{"compound": "o-hafnia", "space_group": "Pca21, orthorhombic", "system": "Si on the Hf site neighboring Zr on the Hf site, q = -1, S = 1/2, approximately C1 symmetry", "method": "r2SCAN on HSE06 geometries", "remark": "the electron may be partly the host's own", "total hafnium spin population [electrons]": 0.06, "total oxygen spin population [electrons]": 0.34, "total silicon spin population [electrons]": 0.60, "total zirconium spin population [electrons]": 0.01}
{"compound": "alpha-quartz germania", "system": "Ta on the Ge site", "method": "DD-RSH-CAM", "remark": "spin-orbit coupling matters here, and is left out; less sure for a partly filled d or f shell; the host's gap may be too wide; this method missed its lab check", "charge-state transition level (1−/1+) under the CBM [eV]": 1.59}
{"compound": "gas-phase dissociative electron attachment e⁻ + P(SiMe3)Cl2 → PCl2 + SiMe3⁻", "method": "PBE0-D3(BJ)//ωB97X-D3(BJ)", "remark": "not checked against measurements", "thermochemical threshold at 0 K [eV]": 2.09}
{"compound": "θ-TaN(0001), with a full layer of NH in the places of the next N", "system": "reaction N-Ta(NtBu)(NEt2)2* + NH2 → N-Ta(NtBu)(NEt2)(NEtCHMe)* + NH3 (hydrogen abstraction by a radical; following N-H* + Ta(NtBu)(NEt2)3 → N-Ta(NtBu)(NEt2)2* + HNEt2; the grafted Ta is bonded to one N of the surface), periodic surface cell, 0.89 nm²", "method": "rev-vdW-DF2//r2SCAN+rVV10", "remark": "not checked against measurements; its electronic state is in doubt", "energy needed to release the adsorbed product into the gas phase [eV]": 0.16}
{"compound": "silicon", "system": "substitutional Al atom neighboring a substitutional Al atom, total spin moment of 1 μB in the -1 charge state and 0 μB in the -2 charge state", "method": "HSE06 hybrid DFT", "remark": "the pair isn't bound at some charges", "charge-state transition level (2−/1−) referenced to the VBM [eV]": 1.04, "charge-state transition level (2−/1−) under the CBM [eV]": 0.09}
{"compound": "gaseous NbCl5(py)", "system": "name: pentachloro(pyridine)niobium", "method": "binary-encounter-Bethe (BEB) theory on Hartree-Fock orbitals with an ωB97M-V threshold", "remark": "not checked against measurements", "σ_ion (total, electron impact, 100 eV) [Å²]": 29.0, "σ_ion (total, electron impact, 200 eV) [Å²]": 23.0, "σ_ion (total, electron impact, 500 eV) [Å²]": 13.4, "σ_ion (total, electron impact, 1000 eV) [Å²]": 8.14}
{"compound": "gas-phase protolysis Ni(CH2CHCH2)Cp + CH3CH2OH → Ni(CH2CHCH2)(CH3CH2O) + CpH", "method": "PW6B95-D3(BJ)//ωB97X-D3(BJ)", "remark": "the same calculation in ωB97M-V missed its lab check on transition metals' reaction enthalpies", "enthalpy of reaction at 298 K [kJ/mol]": 133.0}
{"compound": "F in an interstitial site at the N-terminated wurtzite-AlN(000-1)/NiAl(110) coincidence interface", "system": "lowest-energy site, one solute atom per 0.93 nm², 8:11 surface unit cell match, twist angle 12.4°, AlN strain 3.7% and -2.7%", "method": "r2SCAN meta-GGA", "remark": "an idealized interface, with no sites tried inside the AlN", "shortest F–Al interatomic distance involving the solute [Å]": 1.83, "shortest F–N interatomic distance involving the solute [Å]": 2.50, "Bader charge of the F solute [e]": -1.00, "Voronoi atomic volume of segregated F [Å³]": 14.4}
{"compound": "beta-Si3N4", "space_group": "P63/m", "system": "C on Si's site next to Hf on Si's site, charge +1, spin 1/2, about C1 symmetry, nucleus: C with 3 N at 1.34 to 1.39 Å, part of the defect, 2.67 Å from the atom with the most spin", "method": "DD-PBE0 on HSE06 geometries", "isotropic HFCC for ¹³C [MHz]": 0.06, "axial component b of the carbon-13 hyperfine tensor (A∥ = a + 2b) [MHz]": 0.77, "spin density integrated over the atom's Voronoi cell [electrons]": 0.000}
{"compound": "near-interface C_O in an a-SiO2/a-InGaZnO4 stack", "system": "6.7 Å into the a-InGaZnO4 from interface 2", "method": "HSE06 hybrid DFT", "remark": "one site in one model; a metastable level; the glass itself may hold the carrier; includes a wider rearrangement of the stack; an unsure charge correction; this method missed its lab check", "+5/+4 CTL referenced to the VBM of amorphous InGaZnO4 [eV]": 0.46}
{"compound": "surface reaction N2H4(ads) → 2 NH2(ads) on Mo(110) with CH2CHCHCH2 preadsorbed at a coverage of 1.8 nm⁻²", "system": "cell cross-section 1.12 nm^2", "method": "RPBE//rev-vdW-DF2", "remark": "the layer has a lower arrangement that the search missed; any barrier to entering the layer is left out", "apparent activation energy relative to the gas-phase reactant [eV]": -0.25}
{"compound": "amorphous Ga-Zn oxide (Ga:Zn = 2:1)", "system": "O atom (neighbours Ga at 1.86 Å (which has 4 O), Ga at 1.89 Å (4 O), Ga at 1.95 Å (3 O); 3.18 Å from the defect) at an O vacancy (charge 0; the missing O was bonded to 2 Ga and 1 Zn; nearest metals Zn at 1.6 Å, Ga at 1.7 Å, Ga at 2.4 Å, Ga at 3.1 Å and Ga at 3.2 Å), 1 eV broadening, energy scale calibrated to ZnO's measured peak", "method": "r2SCAN with a full core hole", "remark": "such values missed their lab check; a learned potential made the glass", "O K-edge absorption threshold (taken at a cross-section of 0.25 Mb) [eV]": 532.64, "centroid energy of the O K-edge absorption spectrum between 528 and 548 eV [eV]": 538.60, "X-ray absorption peak energy E_p (O K edge, 1st of 2 peaks) [eV]": 535.4, "energy of the 2nd of 2 maxima in the oxygen K-edge X-ray absorption spectrum [eV]": 545.0}
{"compound": "single B atom on free-standing 1H-MoS2 (monolayer), O_S substitutional defect on the upper face", "method": "HSE06-D3(BJ) on r2SCAN+rVV10 geometries", "remark": "barely checked against measurements; a lower state that displaces an atom of the sheet isn't counted", "adsorption energy E_ads at the most favourable site (referenced to the free atom, positive means bound) [eV]": 3.34, "ΔE_trap at the deepest site (relative to a pristine-sheet adatom, negative if trapped) [eV]": -0.39}
{"compound": "α-cristobalite SiO2(101) with 4.9 single silanols per nm²", "system": "reaction O-SiH2(NEt2)* + OH → O-SiH(NEt2)(OH)* + H (ligand's substitution by a radical; following O-H* + SiH2(NEt2)2 → O-SiH2(NEt2)* + HNEt2; the grafted Si is bonded to one O of the surface), 1.63 nm² cell", "method": "RPBE//r2SCAN+rVV10", "remark": "not checked against measurements", "reaction energy from separated reactants to separated products [eV]": -1.54, "reaction energy ΔE, separated reactants → adsorbed products (before desorption) [eV]": -1.46}
{"compound": "sinoite (disilicon dinitride oxide)", "system": "Mn on the Si site, charge -1, spin 2, about C1 symmetry, nucleus: N with 2 Si at 1.67 Å and 1 Mn at 1.96 Å, 1.96 Å from the atom with the most spin", "method": "HSE06 hybrid DFT", "principal component of A(¹⁴N) with the smallest absolute value [MHz]": 2.66, "intermediate-magnitude principal value of the ¹⁴N hyperfine tensor [MHz]": 3.58, "A(¹⁴N) principal value (largest in magnitude) [MHz]": 4.74, "core spin-polarisation contribution to the ¹⁴N Fermi contact term [MHz]": -0.54}
{"compound": "SiH2(NHtBu)2 adsorbed on bare Pt(111)", "system": "coverage 0.60 per nm², intact", "method": "rev-vdW-DF2", "remark": "the same calculation in r2SCAN+rVV10 missed its lab check; at best metastable, as a reacted form is lower in r2SCAN+rVV10", "energy of adsorption, negative when adsorption is favorable [eV]": -0.80}
{"compound": "3C-silicon carbide", "space_group": "F-43m, cubic", "system": "native Si interstitial, total spin moment of 0 μB in the +4 charge state and 1 μB in the +3 charge state", "method": "r2SCAN meta-GGA", "remark": "depends on the cell's size; such energies were too low in their lab check", "vertical luminescence energy for conduction-band electron capture, initial defect charge +4 [eV]": 0.62, "optical ionization energy (vertical) for electron detrapping from charge +3 [eV]": 0.88, "vertical emission energy for radiative hole capture at charge state +3 [eV]": 0.84, "vertical photoionization energy for hole emission from charge state +4 [eV]": 1.11}
{"compound": "initially clean Al(111) surface with F at a coverage of 4.8 × 10¹⁴ cm⁻²", "system": "recoil ejection of AlF from the surface, 9.877 eV of recoil energy imparted along the outward normal to the entire AlF moiety, attached via 3 Al–F bonds with its Al lying 1.63 Å beneath the topmost atom, 0.83 nm² simulation cell, 0 K, single run", "method": "r2SCAN molecular dynamics", "potential energy gained by the system at time 8.36 fs [eV]": 1.79, "potential energy gained by the system at time 19.22 fs [eV]": 4.75, "potential energy gained by the system at time 31.78 fs [eV]": 6.76, "potential energy gained by the system at time 54.12 fs [eV]": 5.09, "potential energy gained by the system at time 79.72 fs [eV]": 6.01}
{"compound": "interstitial H in amorphous In-Ga-Zn oxide (In:Ga:Zn = 1:2:1)", "system": "171-atom sample no. 6", "method": "r2SCAN + transition-state theory", "remark": "a learned potential made the glass; not checked against measurements", "ratio of proton to deuteron diffusion coefficients at 100 °C": 1.5, "ratio of proton to deuteron diffusion coefficients at 200 °C": 1.5, "ratio of proton to deuteron diffusion coefficients at 300 °C": 1.5, "ratio of proton to deuteron diffusion coefficients at 400 °C": 1.5}
{"compound": "gallium nitride", "system": "Cd on the Ga site neighboring Mn on the Ga site, charge -1, spin 2, about Cs symmetry, nucleus: Ga with 4 N at 1.90 to 1.96 Å, 3.2 Å from the atom with the most spin, mean of 2 alike", "method": "HSE06 hybrid DFT", "remark": "the isotropic part lacks core polarization", "gallium-69 hyperfine parameter along the principal axis of weakest coupling [MHz]": 22.2, "gallium-69 hyperfine parameter along the principal axis of second-strongest coupling [MHz]": 22.7, "largest-magnitude principal value of the ⁶⁹Ga hyperfine tensor [MHz]": 27.1}
{"compound": "NiAl", "space_group": "Pm-3m", "system": "in tension along [210], other stresses relaxed", "method": "r2SCAN meta-GGA", "remark": "past the first instability in r2SCAN", "volume strain ε_V in tension at ε = 45% [%]": 15.7}
{"compound": "interstitial H near the a-HfO2/a-SiO2 interface", "system": "host a-HfO2, depth from interface 1: 0.8 Å, bonded neighbors: 1 O at q = +1, 2 Hf at q = -1", "method": "TASK", "remark": "one site in one model; shallow levels aren't counted", "q(E_F = E_VBM), a-HfO2 [e]": 1, "stable charge state at the CBM of amorphous HfO2 [e]": -1}
{"compound": "alpha-aluminum oxide", "space_group": "R-3c, rhombohedral", "system": "Ga on the Al site neighboring Y on the Al site, charge +1, spin 1/2, about C1 symmetry, nucleus: Al with 6 O at 1.83 to 1.95 Å, 1.93 Å from the atom with the most spin", "method": "PBEsol on HSE06 geometries", "quadrupole coupling constant C_Q(²⁷Al) [MHz]": 2.50, "spin density integrated over the atom's Voronoi cell [electrons]": -0.002}
{"compound": "free-standing α-PbO2-type (Pbcn) SnO2(100) slab with 3 cation layers", "system": "4.7 x 5.7 x 5.2 Å reference cell for hkl, uncovered surfaces", "method": "r2SCAN+rVV10", "remark": "not checked against measurements", "ECoN in cation layer 1 from the surface (mean of both sides)": 4.9, "ECoN in cation layer 2 from the surface (mean of both sides)": 6.0}
{"compound": "Co monomer on Ru(0001) with a quarter of the first-layer atoms replaced by Cr", "method": "r2SCAN+rVV10", "remark": "this method missed its lab check on metal adatoms; the added element's arrangement is assumed", "adatom binding energy relative to the free atom (negative = bound) [eV]": -4.130}
{"compound": "gaseous Te(NH2)2", "system": "name: diamidotellurium", "method": "G0W0@ωB97X-D3(BJ)//ωB97X-D3(BJ)", "remark": "not checked against measurements", "binding energy of occupied level 8, counted from the highest, with levels of like energy grouped [eV]": 26.4, "binding energy of occupied level 9, counted from the highest, with levels of like energy grouped [eV]": 27.0}
{"compound": "an antiparallel bilayer of CdI2-type ZnBr2 on ZrSe2 in AbC AcB stacking", "system": "sites lettered from the bottom, anions in capitals, strained to a common lattice", "method": "HSE06 on r2SCAN+rVV10 geometries", "remark": "not checked against measurements", "energy of the valence band top at the Gamma point measured from the vacuum level above [eV]": -6.032, "proportion of the valence-band-edge state localised in layer 1 from the bottom [%]": 100, "proportion of the valence-band-edge state localised in layer 2 from the bottom [%]": 0.00, "conduction band edge at M with respect to the vacuum level above the slab [eV]": -4.935, "layer-projected weight of the conduction band minimum (CBM) on layer 1 from the bottom [%]": 100, "layer-projected weight of the conduction band minimum (CBM) on layer 2 from the bottom [%]": 0.00}
{"compound": "diffusion of subsurface P toward the Si-terminated tetragonal WSi2(112) surface", "system": "1.2 P atoms/nm², from the lowest-energy site at a depth of 2.15–4.3 Å to the lowest-energy site within 2.15 Å below the surface", "method": "r2SCAN+rVV10 on rescaled rev-vdW-DF2 geometries", "remark": "not checked against measurements; metastable, as a structure with a displaced host atom lies over 1 eV lower; the saddle leads to a state with a displaced host atom; not the effective barrier, as the route passes a lower minimum that would trap the atom", "saddle-point energy relative to the initial site, ZPE not included [eV]": -0.01}
{"compound": "zinc oxide", "system": "Ag on the Zn site neighboring Si on the Zn site, charge state +1, C1 symmetry", "method": "HSE06 at r2SCAN's lattice", "interatomic distance d_Si–O from the defect Si, averaged over 4 adjacent O atoms [Å]": 1.652}
{"compound": "monoclinic ZrO2", "space_group": "P21/c", "system": "Mg on Zr's site next to N on O's site, charge +2, at a 3-fold site of O, C1 symmetry, atom: the defect's N, with 2 O, 1 Mg and 1 Zr as neighbours", "method": "r2SCAN meta-GGA", "largest wavenumber from the one-atom partial Hessian (rest of the lattice frozen) [cm^-1]": 909, "Einstein-oscillator wavenumber ν̃_E for one atom vibrating along its second-stiffest axis in an otherwise rigid lattice [cm^-1]": 703, "Einstein-oscillator wavenumber ν̃_E for one atom vibrating along its axis of smallest force constant in an otherwise rigid lattice [cm^-1]": 372}
{"compound": "amorphous indium gallium oxide with an atomic In:Ga ratio of 1:2", "system": "Ga atom (neighbours O at 1.85, 1.85, 1.87 and 1.90 Å; nearest metal In at 2.97 Å; 3.08 Å from the defect) at an O vacancy holding one H (charge 0; as H on metal; the missing O was bonded to 3 Ga; nearest metals Ga at 1.6 Å, Ga at 2.2 Å, Ga at 2.6 Å, Ga at 2.8 Å and Ga at 3.1 Å)", "method": "r2SCAN meta-GGA", "remark": "a learned potential made the glass; this form is never the stable one in HSE06", "site-projected s spin magnetisation (PAW sphere) [electrons]": 0.001, "p spin population ρ_p inside the atom's PAW sphere [electrons]": 0.001, "d contribution to the atomic spin moment inside the PAW sphere [electrons]": 0.001}
{"compound": "niobium disilicide", "space_group": "P6222, hexagonal", "system": "oxygen trapped by the silicon vacancy, O coordinated by 1 Si", "method": "r2SCAN+rVV10 on rescaled r2SCAN geometries", "remark": "not checked against measurements", "binding energy E_b between the vacancy and the O interstitial (zero-point vibrations omitted, positive if binding is favourable) [eV]": 1.68, "O–vacancy binding energy (relative to interstitial O, positive for attraction, with r2SCAN ZPE correction) [eV]": 1.70}